Calculated properties

Within DFT-r2SCAN, tetragonal HfSbAs [P4/nmm, tetragonal] is found to have a plasma frequency ωp of 4.83 eV, an rms Fermi velocity ⟨v_F²⟩^(1/2) of 6.86 ×10⁵ m/s, a λ × ρ0 of 15.8 ×10⁻¹⁶ Ω m², a lowest plasma frequency ωp of 2.56 eV, a maximum Drude plasma frequency of 5.63 eV and a product of bulk resistivity and mean free path (ρ0λ) along the optimal axis of 11.9 ×10⁻¹⁶ Ω m². cubic Ca7Mg [Fm-3m, cubic] was studied in DFT-r2SCAN, where its plasma frequency ωp equals 4.04 eV, its rms Fermi velocity ⟨v_F²⟩^(1/2) equals 4.53 ×10⁵ m/s and its λ × ρ0 equals 14.5 ×10⁻¹⁶ Ω m². Within DFT-r2SCAN, hexagonal MgTaB4 [P6/mmm, hexagonal] is found to have a plasma frequency ωp of 5.79 eV, an rms Fermi velocity ⟨v_F²⟩^(1/2) of 6.58 ×10⁵ m/s, a λ × ρ0 of 10.6 ×10⁻¹⁶ Ω m², a lowest plasma frequency ωp of 5.11 eV, a maximum Drude plasma frequency of 6.10 eV and a product of bulk resistivity and mean free path (ρ0λ) along the optimal axis of 9.49 ×10⁻¹⁶ Ω m². Within DFT-r2SCAN, YPt3Zn2 [P63/mmc] is found to have a plasma frequency ωp of 5.07 eV, an rms Fermi velocity ⟨v_F²⟩^(1/2) of 6.49 ×10⁵ m/s, a λ × ρ0 of 13.5 ×10⁻¹⁶ Ω m², a lowest plasma frequency ωp of 4.08 eV, a maximum Drude plasma frequency of 5.50 eV and a product of bulk resistivity and mean free path (ρ0λ) along the optimal axis of 11.5 ×10⁻¹⁶ Ω m². Within r²SCAN+rVV10, Tl3TeS3 [C2/m] is found to have a plasma frequency ωp of 0.45 eV, an rms Fermi velocity ⟨v_F²⟩^(1/2) of 1.77 ×10⁵ m/s, a λ × ρ0 of 455 ×10⁻¹⁶ Ω m², a lowest plasma frequency ωp of 0.26 eV, a maximum Drude plasma frequency of 0.57 eV and a product of bulk resistivity and mean free path (ρ0λ) along the optimal axis of 311 ×10⁻¹⁶ Ω m². cubic Co2CrGa [Fm-3m, cubic] was studied in DFT-r2SCAN, where its plasma frequency ωp equals 2.95 eV, its rms Fermi velocity ⟨v_F²⟩^(1/2) equals 2.78 ×10⁵ m/s, its λ × ρ0 equals 16.4 ×10⁻¹⁶ Ω m² and its current spin polarization equals 71 %. tetragonal Fe4Zn [I4/m, tetragonal] was studied in DFT-r2SCAN, where its plasma frequency ωp equals 6.27 eV, its rms Fermi velocity ⟨v_F²⟩^(1/2) equals 5.69 ×10⁵ m/s, its λ × ρ0 equals 9.52 ×10⁻¹⁶ Ω m², its lowest plasma frequency ωp equals 6.24 eV, its maximum Drude plasma frequency equals 6.29 eV and its product of bulk resistivity and mean free path (ρ0λ) along the optimal axis equals 8.27 ×10⁻¹⁶ Ω m². Within DFT-r2SCAN, orthorhombic Ca2Pd4Al3 [Cmce, orthorhombic] is found to have a plasma frequency ωp of 3.74 eV, an rms Fermi velocity ⟨v_F²⟩^(1/2) of 4.98 ×10⁵ m/s, a λ × ρ0 of 18.8 ×10⁻¹⁶ Ω m², a lowest plasma frequency ωp of 3.35 eV, a maximum Drude plasma frequency of 3.97 eV and a product of bulk resistivity and mean free path (ρ0λ) along the optimal axis of 16.4 ×10⁻¹⁶ Ω m².